First-principles data

| Crystal | Space group | Case | Functional | Remark | Result |
|---|---|---|---|---|---|
| cobalt aluminide | P213, cubic | - | OFR2 | - | volume 11.7 Å³/atom |
| Sr2HfSe4 | I4/mmm | - | r²SCAN | doubtful | electron effective mass 0.23 m_e |
| Mn3N | P6322, hexagonal | - | PBEsol | not the ground state | lowest optical phonon at the zone centre (negative if imaginary) 152.9 cm⁻¹ |
| NaAgCdGeO4 | I-4, tetragonal | using the NaAgCdPbO4 cell parameters | PBEsol | without LO-TO splitting | highest zone-center phonon 636 cm-1 |
| titanium orthosilicate | Cmmm, orthorhombic | - | LDA | - | calculated smallest direct gap 0.983 eV |
| TiNbMoCu | F-43m, cubic | +0.5% (001) biaxial strain | HSE06 | - | density of states within about 0.2 eV of the Fermi level 0.760 states/eV per atom; mean Fermi velocity 4.143 10⁵ m/s; energy relative to the unstrained cell 0.379 meV/atom; mean in-plane stress, positive in tension 0.907 GPa |
| MoRu | Pmma, orthorhombic | - | optB88-vdW | - | density of states within about 0.2 eV of the Fermi level 1.266 states/eV per atom; mean Fermi velocity 3.530 10⁵ m/s |
| rubidium hexafluorotantalate | Fm-3m, cubic | - | PET-MAD-S 1.6+D3(BJ) (machine-learned potential) | without LO-TO splitting | highest zone-center phonon 685 cm-1 |
| Lu3GaInN5 | Imm2, orthorhombic | - | r²SCAN | - | hole mass (harmonic mean over directions) 0.406 m_e |
| YGaSe3 | R3m, rhombohedral | using the YInSe3 cell parameters | HSE06+D3(BJ) | - | calculated band gap 0.82 eV |
| In5As3S2O | Pmm2, orthorhombic | - | r²SCAN+D4 | - | formation energy -0.62 eV/atom |
| YAuP2 | I-4m2, tetragonal | - | LDA | - | density of states within about 0.2 eV of the Fermi level 0.342 states/eV per atom; mean Fermi velocity 4.620 10⁵ m/s |